DFT results

When a neutral As interstitial in In5GaP4As2 (space group P3m1) (36-atom cell, from the pure elements) is calculated with DFT-HSE06 (remark: doubtful: it includes the strain energy of another functional's geometry), the E_f is 2.38 eV. When tetragonal La5Cu2Bi (space group I4/mcm) is calculated with DFT-HSE06, the electronic density of states near the Fermi level (within about 0.4 eV) is 0.888 states/eV per atom. We ran mBEEF on an atomically thin sheet of In6TeS2Se3 (remark: doubtful) and found that its IP is 6.23 eV. We ran DFT-r2SCAN on tetragonal Mo2CoNi (space group I4/mmm) and found that its net spin moment is 0.27 μB/atom.